Simulation summary

When CdNi2Se4 (Fd-3m) is calculated with the learned potential PET-OMATPES, at its own relaxed structure and not DFT's, the equilibrium volume predicted by a machine-learned interatomic potential is 20.83 Å³/atom, the formation energy from a machine learning potential at its own optimized geometries is -0.372 eV per atom and the ΔE_MLIP vs. competing phases (all phases MLIP-relaxed) is 95 meV/atom.